* atomic O adsorbed on fluorinated rutile GeO2(110), with 5.6 terminal F and 5.6 bridging F per nm², coverage 0.93 per nm²: HSE06-D3//r2SCAN+rVV10 (remark: not checked against measurements; depends on the slab's thickness) adsorbate binding energy E_b (more negative = stronger binding) -0.33 eV, E_ads (vs. ½ O2) 2.38 eV
* gaseous CF3CH2, name: 2,2,2-trifluoroethyl radical: ωB97M-V without VV10//ωB97X-D3(BJ) (remark: not checked against measurements) rotationally averaged electronic polarisability in the static limit 4.35 Å³
* otherwise clean Si(001)-(2×1) surface, band of the Sn-H stretch of SnH bonded to three Si (one mode per cell) at the reacting site before the step Cl* + H* → HCl(g) (at neighbouring atoms of two dimers in one row (Si-Cl and Sn-H)), 2.4 nm² cell: PBEsol (remark: not checked against measurements) absolute IR intensity A per cell (E-field perpendicular to the surface) 28 km/mol
* gas-phase reaction Al(N(CH3)2)2I → Al(N(CH3)2)I + N(CH3)2: r2SCAN+rVV10//PBE0-D3(BJ) (remark: not checked against measurements) 298 K enthalpy of reaction 341.3 kJ/mol
* fcc Ir Σ9 (221)[1-10] symmetrical tilt grain boundary with Al impurity, substituting for Ir 3.7 Å from the boundary plane, one solute atom per 0.89 nm²: r2SCAN (remark: this method missed its lab check) ΔE_seg (bulk Ir substitutional reference, negative = exothermic segregation) -0.15 eV
* the gas-phase reaction SbH2(NHMe) → SbH + MeNH2: r2SCAN-D4//PBE0-D3(BJ) (remark: not checked against measurements) molar enthalpy of reaction, Δ_rH_m, at 298 K 73.0 kJ/mol
* amorphous Al2O3 film surface with an areal OH density of 7.2/nm², reaction C4H12NSi* + H2 → C4H13NSi + H* at a full inhibitor layer of bis(dimethylamino)dimethylsilane (bound by SiMe2(NMe2)2 + H* → SiC4H12N* + C2H7N; 1.8 per nm²), 1.11 nm² cell: ωB97M-V//r2SCAN+rVV10 (remark: r2SCAN+rVV10 missed its lab check on layers' densities and losses; one patch of a glass that a learned potential made; the slab has a lower form) activation energy from the adsorbed state 2.69 eV, transition-state energy relative to the separated reactants 2.54 eV, ΔE_r for forming the adsorbed products from the non-interacting reactants 1.43 eV, overall energy change of reaction from isolated reactants to isolated products 2.21 eV, annealed-surface reaction energy, separated reactants to separated products 2.03 eV, energy of desorption of the volatile product 0.78 eV
* rutile-type TiO2 with 1 Be and 2 Ta substituted on the Ti sublattice per 16-formula-unit cell, lowest arrangement found, stress-free, space group Cm, the ideal rutile cell's axes a ≤ b: LDA (remark: the same calculation in PBEsol on the r2SCAN+rVV10 structure missed its lab check; the rutile cell is partly reconstructed; the rutile cell can't hold a distortion that may lower it) clamped-ion permittivity ε_∞,a 6.69, optical dielectric constant along the b axis 6.77, ε_∞ (E ∥ c) 7.75
* 4-layer stack of GaSe in AbbA BccB CaaC AbbA stacking, sites lettered from the bottom, anions in capitals: rev-vdW-DF2 (remark: not checked against measurements) unit-cell parameter frozen at the single-layer value 3.783 Å, interlayer binding energy per van der Waals gap 15.64 meV Å⁻², electrostatic potential step Δφ across the slab (vacuum above minus below) -71.7 mV, 2D polarization P_z (+z upward, normal to the layers) -0.635 pC/m
* breakup of surface-bound CCCCC into adsorbed CCCC and a C adatom on the Si-terminated (011) face of PtSi (unit cell edges b < a < c): harmonic transition-state theory on rev-vdW-DF2 (remark: this method missed its lab check on barriers; a much lower path may exist) log10 k_f(200 °C) in s⁻¹ -10.6, log10 k_f(300 °C) in s⁻¹ -6.5, log10 k_f(400 °C) in s⁻¹ -3.6, base-10 logarithm of the per-site reverse rate constant in s⁻¹ at 300 °C and unit coverages 1.8
* amorphous phase of In-Ga-Zn-O with 1:3:2 cation stoichiometry, O atom (bonded to 2 Ga and 2 Zn at 1.89 to 2.16 Å), defect-free, quenched sample 2: HSE06 on r2SCAN geometries (remark: such values missed their lab check; a learned potential made the glass) NQCC C_Q for ¹⁷O 3.98 MHz
* a-In2O3, O atom (bonded to 3 In; 2.31 Å from the defect) at interstitial H (charge -1; as H on metal; nearest metals In at 1.8 Å, In at 1.9 Å, In at 2.8 Å, In at 2.9 Å and In at 3.5 Å): LAK on r2SCAN geometries (remark: such values missed their lab check; a learned potential made the glass; usually not the lowest form at this charge) NQCC C_Q for ¹⁷O 4.22 MHz
* low-cristobalite SiO2 (101) facet terminated by single silanols at 4.9/nm², C atom (in C8H21HfN2O; bonded to 3 H and C; one of 4 alike) of the adsorbed product of the step O-Hf(NEt2)3* + H2O → O-Hf(NEt2)2(OH)* + HNEt2 (earlier: Hf(NEt2)4 binds at O-H and loses NEt2 as HNEt2), coverage 0.61 per nm²: PBEsol ΔSCF on r2SCAN+rVV10 geometries (remark: not checked against measurements; the product may have lower forms) core-level C 1s binding-energy shift (relative to C bonded to 3 H and C in gaseous Hf(NEt2)4) 0.00 eV
* bare Ru(0001), reaction Hf(OtBu)4 → C16H35HfO4* + H* (by C-H scission; Hf(OtBu)4 = tetrakis(tert-butoxo)hafnium) at a full inhibitor layer of butanethiol (bound by BuSH → C4H9S* + ½ H2; 5.7 per nm²), 1.57 nm² cell, gas at 10 Pa: transition-state theory on r2SCAN+rVV10 (remark: not checked against measurements; from a constrained structure, not a true saddle; the final products' energy is unknown; the inhibitors move aside, over an unknown barrier; with estimated vibrations) lg(r_net / s⁻¹) per site, competing pathways excluded, T = 150 °C -50.0, lg(r_net / s⁻¹) per site, competing pathways excluded, T = 250 °C -41.6, lg(r_net / s⁻¹) per site, competing pathways excluded, T = 350 °C -35.8
* the gas-phase dissociative electron attachment e⁻ + CrOF3 → CrF3 + O⁻: CCSD(T)//ωB97X-D3(BJ) (remark: not checked against measurements; some of this molecule's thresholds have a large triples correction) thermochemical threshold at 0 K 2.73 eV
* O-site Cl dopant in amorphous InGaZnO (In/Ga/Zn = 1/1/2), at an O site originally bonded to Ga at 1.90 Å, Zn at 2.08 Å, In at 2.09 Å, Zn at 2.25 Å, Fermi level at the conduction band minimum, against ½Cl2 and ½O2: DD-PBE0 (remark: a learned potential made the glass; not checked against measurements; one site in one model; includes a lasting rearrangement of the glass) E_f (q = -1) 2.31 eV
* Ti2N [No. 136], solute Ru atoms, rich limits set by the pure elements or spontaneous vacancies, ignoring other compounds: r2SCAN (remark: not checked against measurements; a lower, disordered structure isn't counted; this route is in doubt) Ti-rich equilibrium activation enthalpy of interstitial diffusion, with its most stable site as the zero of energy 2.62 eV, N-rich equilibrium activation enthalpy of interstitial diffusion, with its most stable site as the zero of energy 4.82 eV
* clean (100)-oriented TiN surface, reaction RuO4 → RuO2* + O* + O* (in which further bonds part too), 1.16 nm² cell: rev-vdW-DF2//r2SCAN+rVV10 (remark: r2SCAN+rVV10 missed its lab check on barriers; a higher saddle may lie on the way; other bonds change too; the adsorbed molecule has a nearly broken bond) activation energy from the adsorbed state 1.67 eV
* gas-phase dissociative ionization e⁻ + BuPO3H2 → CH3CHCH2CH2P(O)(OH)2⁺ (rearranged) + H + 2 e⁻, parent molecule: butylphosphonic acid: r2SCAN-D4//ωB97X-D3(BJ) (remark: not checked against measurements) thermochemical threshold at 0 K 9.71 eV
* wurtzite Al0.67Sc0.33N co-doped with Mg on 4.17% of cation sites and O on 4.17% of anion sites, stress-free, one quasi-random Al30Sc16Mg2N46O2 cell, single domain: r2SCAN (remark: the same calculation in r2SCAN+rVV10 missed its lab check) d33 27.8 pm/V, d31 -9.7 pm/V, d15 -2.1 pm/V, film piezoelectric modulus d33,f under substrate clamping, along c 14.41 pm/V
* B2 YAu [No. 221], r2SCAN structure: PBEsol ballistic-limit conductance per cross-sectional area, current crossing the (001) plane 0.560 ×10¹⁵ S/m², ballistic-limit conductance per cross-sectional area, current crossing the (110) plane 0.612 ×10¹⁵ S/m², ballistic-limit conductance per cross-sectional area, current crossing the (111) plane 0.623 ×10¹⁵ S/m²
* the gas-phase reaction Hf(NMe2)4(NMe3) → Hf(NMe2)4 + NMe3: ωB97M(2)//PBE0-D3(BJ) (remark: not checked against measurements) bond-breaking enthalpy at 298 K 44.2 kJ/mol
* InGaZnO4 [No. 10], (Li_Zn + Li_Zn) complex, with its cations ordered, in its lowest form at each charge: HSE06 (remark: the pair may not be bound; not checked against measurements) E_f(strained) − E_f(unstrained) for q = -2 at E_F = E_VBM, hydrostatic ΔV/V_0 = -1.5% -111 meV, E_f(strained) − E_f(unstrained) for q = -2 at E_F = E_VBM, hydrostatic ΔV/V_0 = +1.5% 84 meV, strain-induced shift in formation energy under -2% in-plane biaxial strain on (001), q = -2, E_F = E_VBM 181 meV, strain-induced shift in formation energy under +2% in-plane biaxial strain on (001), q = -2, E_F = E_VBM -252 meV, strain-induced shift in formation energy for charge state q = -2 with E_F at the valence band maximum, uniaxial stress along [100], ε = -1% 22 meV, strain-induced shift in formation energy for charge state q = -2 with E_F at the valence band maximum, uniaxial stress along [100], ε = +1% -28 meV
* Pca2₁ ZrO2 with Sr on 3.12% and Ta on 6.25% of the cation sites, stress-free, one quasi-random Zr29Ta2SrO64 cell: r2SCAN+rVV10 mean strain-clamped static permittivity, electronic plus ionic 25.7, κ along the long axis a (static, fixed strain) 22.1, static dielectric constant along b at fixed strain 28.0, ε_c at fixed strain (static, polar axis) 26.9